DFT results

EuScO3 [R3c, #161] by DFT-r2SCAN → calculated least direct gap 0.58 eV